Simulation summary

We ran HSE06 hybrid DFT on a (111) slab of Bi$_{2}$BaO$_{6}$ (#70) (top layer O, then O, Ba and O, from the bulk band edges) and found that its electron affinity is 5.51 eV. When a (20$\bar{2}$5) slab of ilmenite-type VCuO$_{3}$ (#148) (top layer 2 O, then Cu, from the bulk band edges) is calculated with r2SCAN meta-GGA, the electron affinity is 5.01 eV. When a (10$\bar{1}$0) slab of ZnS (#156) (top layer Zn$_{2}$S$_{2}$, then Zn$_{3}$S$_{3}$, from the bulk band edges) is calculated with r2SCAN meta-GGA, the electron affinity is 3.78 eV. As measured, ZnS (phase not stated) has an electron affinity of 3.9 eV (300 K). We ran HSE06 hybrid DFT on a (100) slab of ordered Mg$_{0.4}$Cd$_{0.6}$Se (#119) (top layer Mg$_{2}$Cd$_{3}$Se$_{5}$, then Mg$_{2}$Cd$_{3}$Se$_{5}$, from the bulk band edges) and found that its electron affinity is 4.25 eV. We ran HSE06 hybrid DFT on a (100) slab of ordered Sr$_{0.5}$Ca$_{0.5}$SnO$_{3}$ (#31) (top layer SrCaO$_{2}$, then 2 O, from the bulk band edges) and found that its electron affinity is 1.64 eV. We ran r2SCAN meta-GGA on a (100) slab of Hf$_{2}$ON$_{2}$ (#139) (top layer Hf$_{2}$ON$_{2}$, then Hf$_{2}$ON$_{2}$, from the bulk band edges) and found that its electron affinity is 2.69 eV. We ran r2SCAN meta-GGA on a (100) slab of half-Heusler SnPtTi (top layer Pt, then TiSn, from the bulk band edges) and found that its electron affinity is 3.97 eV. When a (10$\bar{1}$1) slab of CuLaO$_{2}$ (#194) (top layer half a plane of La, then O, from the bulk band edges) is calculated with HSE06 hybrid DFT, the electron affinity is 0.25 eV. When a (112) slab of CuAu-ordered InCuS$_{2}$ (#115) (top layer S, then CuIn, from the bulk band edges) is calculated with HSE06 hybrid DFT, the electron affinity is 4.67 eV. As measured, InCuS2 (chalcopyrite, I-42d) has an electron affinity of 4.04 eV. We ran HSE06 hybrid DFT on the (30-1) surface of Ag2B2SeS3 (C2) (ending in S over Ag2B2SeS, from the bulk band edges) and found that its electron affinity is 3.30 eV. We ran HSE06 hybrid DFT on a (001) slab of Ba$_{2}$Si$_{3}$O$_{8}$ (#14) (top layer O, then Ba, 2 O, BaSi, O, 2 O, Si, 2 O, Si, Si, 2 O, Si, 2 O, O, BaSi and O, from the bulk band edges) and found that its electron affinity is 0.13 eV. We ran HSE06 hybrid DFT on a (111) slab of CuPO$_{3}$F (#2) (top layer OF, then Cu, from the bulk band edges) and found that its electron affinity is 4.44 eV. We ran r2SCAN meta-GGA on the (110) surface of Ge3N4 (I-43d) (ending in half a plane of Ge over Ge and N, from the bulk band edges) and found that its electron affinity is 3.79 eV. We ran HSE06 hybrid DFT on a (101) slab of anatase (TiO$_{2}$) (top layer O, then Ti, from the bulk band edges) and found that its electron affinity is 4.69 eV. Measurements on TiO2 (anatase, I41/amd) find an electron affinity of 4.1 eV (conduction band minimum relative to vacuum). When a (001) slab of Ag$_{4}$BaTe$_{3}$ (#123) (top layer half a plane of Ba, then Te, from the bulk band edges) is calculated with r2SCAN+rVV10, the electron affinity is 1.45 eV. We ran r2SCAN meta-GGA on a (010) slab of Ga$_{2}$SrO$_{4}$ (#40) (top layer Sr$_{2}$O$_{2}$, then Ga$_{2}$O$_{2}$, from the bulk band edges) and found that its electron affinity is 2.24 eV. We ran r2SCAN meta-GGA on a (120) slab of AlZnON (#29) (top layer Zn0.5O0.5 (out of AlZnON), then Zn0.5AlO0.5N (out of AlZnON) and AlZnON, from the bulk band edges) and found that its electron affinity is 3.53 eV. We ran r2SCAN meta-GGA on a (010) slab of Ga$_{2}$SrS$_{4}$ (#70) (top layer S, then 2 Sr, from the bulk band edges) and found that its electron affinity is 2.04 eV. We ran HSE06 hybrid DFT on a (110) slab of IrPdAg$_{2}$F$_{8}$ (#2) (top layer F, then F, F and AgF, from the bulk band edges) and found that its electron affinity is 6.06 eV. We ran r2SCAN meta-GGA on a (11$\bar{2}$0) slab of KPO$_{2}$NH (#148) (top layer K, then O, from the bulk band edges) and found that its electron affinity is -0.03 eV. We ran HSE06 hybrid DFT on a (010) slab of wolframite-type MoMnO$_{4}$ (top layer 2 O, then Mn, from the bulk band edges) and found that its electron affinity is 3.97 eV. We ran HSE06 hybrid DFT on the (0001) surface of WSe2 (P63mc) (ending in Se over W, Se and Se, from the bulk band edges) and found that its electron affinity is 3.69 eV. In the lab, WSe2 (P63/mmc) shows an electron affinity of 4 eV (n-type). We ran r2SCAN meta-GGA on the (10-11) surface of YSc3(BO3)4 (R32) (ending in O over O and B, from the bulk band edges) and found that its electron affinity is 2.25 eV. When a (10$\bar{1}$0) slab of CsPbCO$_{3}$F (#187) (top layer PbF, then O, from the bulk band edges) is calculated with HSE06 hybrid DFT, the electron affinity is 1.87 eV.